| crystal | space group | system | method | formation energy from the elements [eV per atom] |
|---|---|---|---|---|
| Zn2GdSiGe | P4/mmm | 1/1 superlattice | PBEsol | -0.42 |